Calculated properties

Task: estimate the PBEsol on HSE06 geometries result for Ti on the Si site paired with N on the C site in 4H-silicon carbide (4H host, C-sublattice h site and Si-sublattice k site, 0 charge state, spin-1/2, near-Cs symmetry).
Answer: total carbon spin population 0.10 electrons, total nitrogen spin population 0.03 electrons, total silicon spin population 0.20 electrons and total titanium spin population 0.67 electrons